DFT results

Formula  Theory  Remark  Result
CdSe(0001)–Ti interface  r2SCAN meta-GGA  -  interfacial energy γ -0.97 J m-2
MgAl2Se4/MoSTe heterobilayer  r²SCAN+rVV10 with HSE06 band edges  this method failed a lab check: barrier for holes  ΔE_v (MoSTe relative to MgAl2Se4) 0.636 eV